Co2Ru5 [P-6] / DFT-r2SCAN / average volume per atom 12.7 Å3/atom
Li2AgSiO4 [P42/m] / DFT-r2SCAN / average volume per atom 10.9 Å3/atom
ZnGeF4 [I-4] / DFT-r2SCAN / ρ_calc 4.07 g/cm³ / atomization energy per atom 3.86 eV per atom
TbInZrS5 [P-1] / r²SCAN+rVV10 / ρ_calc 4.47 g/cm³ / energy relative to the most stable decomposition products 118 meV per atom